Calculated properties

* gaseous AlCl(OSiH3), name: chloro(siloxo)aluminium: ωB97M-V//ωB97X-D3(BJ) Al 3s character of the excess-electron orbital in the relaxed anion 53 %, Al 3p character of the excess-electron orbital in the relaxed anion 22 %, Cl 3p character of the excess-electron orbital in the relaxed anion 12 %, proportion of the added electron's orbital lying outside the occupied shells of the free atoms at the optimized anion geometry 5 %, rms radius of the added electron's orbital at the anion equilibrium geometry 1.9 angstrom
* gaseous AlCl(NEt2), name: chloro(diethylamido)aluminium: ωB97M-V//ωB97X-D3(BJ) Al 3s character of the excess-electron orbital in the relaxed anion 49 %, Al 3p character of the excess-electron orbital in the relaxed anion 28 %, Cl 3p character of the excess-electron orbital in the relaxed anion 9 %, proportion of the added electron's orbital lying outside the occupied shells of the free atoms at the optimized anion geometry 5 %, rms radius of the added electron's orbital at the anion equilibrium geometry 2.0 angstrom
* gaseous AlCl(NH2), name: amidochloroaluminium: ωB97M-V//ωB97X-D3(BJ) Al 3s character of the excess-electron orbital in the relaxed anion 52 %, Al 3p character of the excess-electron orbital in the relaxed anion 24 %, Cl 3p character of the excess-electron orbital in the relaxed anion 9 %, proportion of the added electron's orbital lying outside the occupied shells of the free atoms at the optimized anion geometry 6 %, rms radius of the added electron's orbital at the anion equilibrium geometry 2.0 angstrom
* gaseous AlMeCl, name: chloro(methyl)aluminium: ωB97M-V//ωB97X-D3(BJ) Al 3s character of the excess-electron orbital in the relaxed anion 40 %, Al 3p character of the excess-electron orbital in the relaxed anion 28 %, C 2p character of the excess-electron orbital in the relaxed anion 12 %, Cl 3p character of the excess-electron orbital in the relaxed anion 6 %, proportion of the added electron's orbital lying outside the occupied shells of the free atoms at the optimized anion geometry 7 %, rms radius of the added electron's orbital at the anion equilibrium geometry 2.1 angstrom